Calculated properties

| Crystal | Symmetry | System | Method | Remark | Result |
|---|---|---|---|---|---|
| NiIrMnV | Pmmm | same cell size and shape as VMnIrRh | N12 | doubtful | DOS within ~0.2 eV of EF 1.041 states/eV per atom; average vF 2.747 10⁵ m/s; degree of spin polarisation around EF -4.64 %; maximum atom-resolved spin moment 2.474 Bohr magnetons |
| C₄H₁₅B₁₁Br₆Ge | P-1 | - | HSE06+D3 | doubtful | harmonic average of the effective mass of holes over crystal directions 2.523 m0 |
| SnMg₂SiN₄ | I-4 | - | HSE06 | - | theoretical E_gap 3.4 eV |
| VNbIr₂O₈ | Pmmm | - | PET-OMat-S (machine-learned potential) | - | cell volume per atom 11 A^3/atom |